crystal	symmetry	case	functional	remark	result
gaseous Y(NH2)2	-	name: diamidoyttrium	binary-encounter-Bethe (BEB) theory on G0W0 levels//ωB97X-D3(BJ)	not checked against measurements	maximum total electron ionization cross section σ_max 11.9 Å²; electron impact energy at maximum σ_ion 63 eV
polar o-HfO₂ (101) (bulk Pmn2_1, free-standing slab, 6 cation layers)	-	(hkl) on the 3.4 × 5.1 × 3.8 Å cell, H₂O coverage of 1 per 26 Å² in-plane cell on each side, faces designated by the polarization before relaxation	one-shot HSE06 on r2SCAN+rVV10 orbitals and geometries	not checked against measurements; the film left that phase as it relaxed, and what it became depends on the search; sensitive to the arrangement of H; the k-mesh can miss a band edge	ionization energy at the positive polar face 7.48 eV; IP (P⁻ surface) 7.81 eV; electron affinity of the positive polar surface 1.44 eV; electron affinity χ of the negatively poled surface 1.77 eV; calculated bandgap (counting any surface states) 6.04 eV
TiSi₂ (titanium disilicide)	Fddd	isolated 1.24 nm thick (111) slab, shortest axis a, longest axis c, slab of 20 atomic planes terminated by Si on both sides, cut 0.28 Å above the next Si plane, top face carrying an ordered F layer at 4.4 atoms nm⁻², at 300 K with current in the [11̄0] direction	RPBE on rescaled r2SCAN geometries	not checked against measurements; for the clean film: partly reconstructed from the ideal cut	ballistic conductance relative to the clean film along the same crystal direction 0.925
Ge (germanium)	Fd3̄m	ordered alloy with Sn substituting for 1 of 8 Ge atoms, Ge₇Sn (P4̄3m), uncharged cell, pure shear stress on (111) along [112̄], other stresses zero	HSE06 on r2SCAN geometries	on a coarse k-mesh that may miss the band edges	band gap at the r2SCAN peak stress (highest occupied to lowest unoccupied level, zero if the solute adds carriers) 0.00 eV
amorphous In-Ga-Zn-O (In:Ga:Zn = 1:4:1)	-	Ga atom (bonded to 4 O at 1.81 to 1.89 Å), defect-free quenched configuration #6	r2SCAN with semicore states	such values missed their lab check; a learned potential made the glass	nuclear quadrupole coupling constant C_Q of ⁷¹Ga -12.4 MHz
HfZrO₄ (hafnium zirconate)	Pc	Rh(Hf) defect, N↑ − N↓ equivalent to 1 μB at q = 0 and 0 μB at q = -1	DFT (r2SCAN)	such barriers missed their lab check, and real ones can be far lower	height of the crossing point above the initial-state minimum in the configuration coordinate diagram, electron capture at q = 0 1.50 eV; activation barrier for capture of an electron at charge 0, Marcus model 1.53 eV
corundum (aluminium oxide)	-	bismuth on the aluminum site, spin-polarized, total moment 0 μB at charge state +2 and 1 μB at charge state +1	DD-r2SCAN	-	(2+/+) thermodynamic transition level above the valence band edge 3.58 eV; (2+/+) thermodynamic transition level below the conduction band edge 6.57 eV
Ru(cymene)(chd) adsorbed on Ru(0001) precovered with 5.7 CO per nm²	-	1.59 nm² cell, chd: 1,3-cyclohexadiene, cymene: p-cymene	RPBE//rev-vdW-DF2	the same calculation in rev-vdW-DF2 missed its lab check on clean surfaces	E_ads (negative if bound) 1.80 eV; weakening of adsorption relative to the clean surface (positive if weaker) 0.76 eV
amorphous indium zinc oxide with an atomic In:Zn ratio of 1:2	-	O atom (bonded to 4 Zn; 3.95 Å from the defect) at interstitial H (charge -1; as a hydroxyl; nearest metals Zn at 2.5 Å, Zn at 2.5 Å, In at 2.7 Å, In at 2.9 Å and Zn at 3.0 Å)	HSE06 on r2SCAN geometries	such values missed their lab check; a learned potential made the glass; it may ionize in a larger cell; metals trap two of the electrons, and in HSE06 such forms are almost never as stable as charge +1; includes a lasting rearrangement of the glass	C_Q(¹⁷O) 1.54 MHz
BN (boron nitride)	P6₃/mmc	layered hexagonal phase, uniaxial tensile stress along [21̄1̄0], transverse stresses relaxed	r2SCAN+rVV10	past the first instability in r2SCAN+rVV10	gap between the layers (at 25% tensile strain) 3.110 Å; gap between the layers (at 27.5% tensile strain) 3.071 Å; gap between the layers (at 30% tensile strain) 3.035 Å; gap between the layers (at 32.5% tensile strain) 2.981 Å; gap between the layers (at 35% tensile strain) 2.915 Å; gap between the layers (at 37.5% tensile strain) 2.845 Å
cyclo[CCCHCHCH](ads) on CoSi₂(110), Co/Si-terminated	-	-	rev-vdW-DF2	this method missed its lab check; the surface itself rearranges	E_f (vs. CH₄(g), H₂(g)) 5.42 eV
AlH₂I* → AlH₂* + I* on the Al-terminated NiAl(100) surface	-	-	RPBE//rev-vdW-DF2	-	activation barrier relative to the adsorbed reactant 0.08 eV; Ea,app (from the gas-phase reactant) -2.02 eV